First-principles data

compound	space group	functional	calculated band gap [eV]	observed
LiBiB<sub>2</sub>O<sub>5</sub>	C2/c	HSE06	4.81	-
strontium silver bismuth oxide (Sr<sub>2</sub>AgBiO<sub>6</sub>)	P2<sub>1</sub>/c	HSE06	2.43	-
sodium strontium bromide (Na<sub>4</sub>SrBr<sub>6</sub>)	Cmcm	r²SCAN+rVV10	4.90	-
Ta<sub>2</sub>NiRh<sub>2</sub> intermetallic	Cmc2<sub>1</sub>	r2SCAN	0.00	-
gallium selenide (Ga<sub>2</sub>Se<sub>3</sub>)	P6<sub>1</sub>22	HSE06	2.13	Ga2Se3 (phase not stated): band gap = 1.9 eV
Nb<sub>2</sub>RuPtSn<sub>2</sub> intermetallic	I-42d	r2SCAN	0.76	-
NH<sub>4</sub>FeCl<sub>3</sub>	P1	HSE06	3.49	-
rubidium gold sulfide (RbAu<sub>3</sub>S<sub>2</sub>)	P-3m1	HSE06	2.35	-